Calculated properties

1. SrCuBi (#63): PET-OMat-S (machine-learned potential) volume per atom 28.3 Å3/atom
2. (10-10) ZnPbF6 surface (#148), film thickness 7.6 Å: PBEsol calculated band gap 0.71 eV
3. ordered Sn0.5Ge0.5Se2, Bi_Sn in a sheet, substitution level 1/4: PBEsol (remark: doubtful) substitution energy E_sub 0.75 eV
4. (100) Ba4Bi2O surface (#107), film thickness 10.4 Å: HSE06 (remark: doubtful: the cells may differ in a second way, such as a distortion that only some of them made, so their differences needn't come from the stated change) calculated direct band gap 0.605 eV
5. Rb2PdO2 (Immm), (010) surface, 9.2 Å film: r2SCAN ionisation energy 2.97 eV
6. MgNi2AsO6 (#146), Ag_Ni (site 2 of 2), substitution level 1/8: HSE06 total spin moment ms of the cell 9 μ_B, largest atomic spin magnetic moment 1.690 μ_B
7. (100) CsRbBi2S4 surface (#5), film thickness 19.6 Å: mBEEF electron affinity 3.02 eV
8. Rb2Pt3Se4 (#69), Ba_Rb, substitution level 1/8: r2SCAN lattice constant a 6.593 Å, b-axis lattice constant 11.25 Å, c-axis length 13.40 Å, average nearest-neighbor distance at the 15-coordinate dopant site 3.735 Å, ΔV_atom/V_atom -0.956 %